According to r2SCAN, LaIrRhO6 in P312 (remark: not the ground state; doubtful) has a formation energy of -1.71 eV/atom.
At the r2SCAN level, GaIn3Sb2As2 in Amm2 shows a formation energy of -0.23 eV/atom.
According to r2SCAN, Pd3PtTe8 in P-3m1 has a formation energy of -0.36 eV/atom.
At the vdW-DF3-opt2 level, HfCuZn in P-62m (remark: doubtful: it includes the strain energy of another functional's geometry) shows a formation energy of -0.25 eV/atom.
According to HSE06, Mg5Pt2 in C2/c (remark: doubtful: it includes the strain energy of another functional's geometry) has a formation energy of -0.69 eV/atom.
According to PBEsol, Al8Pt6Si in R-3 has a formation energy of -0.94 eV/atom.
At the MACE-MPA-0 (machine-learned potential) level, Co3Rh in P4/mmm shows a formation energy of 0.06 eV/atom.
At the PET-OMAD-S (machine-learned potential) level, Al2B4SbPAs4 in Cm shows a formation energy of 0.02 eV/atom.
At the LDA level, RuRhZnSn in F-43m (remark: doubtful: it includes the strain energy of another functional's geometry) shows a formation energy of -0.29 eV/atom.
At the r2SCAN+rVV10 level, V3C in Pnma shows a formation energy of -0.41 eV/atom.
At the HSE06 level, Sn2CdPbTe2Se2 in Pmmm (remark: doubtful: it includes the strain energy of another functional's geometry) shows a formation energy of -0.37 eV/atom.
According to r2SCAN, Ta6NbHfC4 in Cm has a formation energy of -0.72 eV/atom.
According to r2SCAN, Hf2Pt2AlSb in I-42d has a formation energy of -1.14 eV/atom.
At the r2SCAN level, Na3Ce2C4O12F in P63/mmc (remark: doubtful: it includes the strain energy of another functional's geometry) shows a formation energy of -2.38 eV/atom.
According to r2SCAN, Zn3PtPd3Sc2 in Cm has a formation energy of -0.79 eV/atom.
At the r2SCAN+SOC level, ZrW4Mo5 in P4/mmm shows a formation energy of -0.01 eV/atom.